Simulation summary

We ran MACE-MPA-0 (machine-learned potential) on Pt3Co4Ni in Pm and found that its formation energy is -0.05 eV per atom.

When tetragonal NbRu₅NiAl₅ intermetallic in I-4m2 is calculated with MS0, the formation energy is -0.78 eV per atom.

When monoclinic Pb₃S₂Te in C2/m (ordered C2/m structure) is calculated with AM05 (remark: doubtful: it includes the strain energy of another functional's geometry), the formation energy is -0.49 eV per atom.

We ran HSE06 on TiPtGe in P4/nmm (remark: doubtful: it includes the strain energy of another functional's geometry) and found that its formation energy is -0.66 eV per atom.

We ran HSE06 on orthorhombic In₃B₂NAs₄ in Imm2 (remark: doubtful: it includes the strain energy of another functional's geometry) and found that its formation energy is 0.29 eV per atom.

We ran AM05 on tetragonal Na₂GaH₅ (sodium gallium hydride) in P4/mmm and found that its formation energy is 0.03 eV per atom.

When rhombohedral HfV₃O₆ (hafnium vanadium oxide) in R-3 is calculated with PBEsol, the formation energy is -2.69 eV per atom.

When WAu5 in P-62m is calculated with PET-OMat-S (machine-learned potential), the formation energy is 0.27 eV per atom.

When cubic titanium ditelluride in Pa-3 is calculated with HSE06+D3(BJ) (remark: doubtful: it includes the strain energy of another functional's geometry), the formation energy is -0.67 eV per atom. In experiments on TiTe2 (P-3m1), the formation enthalpy is -50.9 kcal/mol.

When tetragonal HfNi₅As (hafnium nickel arsenide) in P4/mmm is calculated with MS2 (remark: doubtful: it includes the strain energy of another functional's geometry), the formation energy is -0.35 eV per atom.

We ran vdW-DF3-opt1 on Ca5Ga4Sn in P4/mmm (remark: doubtful: it includes the strain energy of another functional's geometry) and found that its formation energy is -0.54 eV per atom.

We ran rVV10 on monoclinic C₂H₉N₄O₄P in Cc and found that its formation energy is -0.77 eV per atom.

When trigonal Y₃NiCd₂ intermetallic in P-3m1 is calculated with TM (remark: doubtful: it includes the strain energy of another functional's geometry), the formation energy is -0.26 eV per atom.

When NbSi2O6 in P-31m is calculated with MACE-MPA-0 (machine-learned potential), the formation energy is -2.68 eV per atom.

We ran PET-OMat-S (machine-learned potential) on orthorhombic GaAlB₂As₄ in Imm2 and found that its formation energy is 0.02 eV per atom.

When rhombohedral SnCd₄S₃Se₂ in R3m is calculated with PET-OMAD-S (machine-learned potential), the formation energy is -0.51 eV per atom.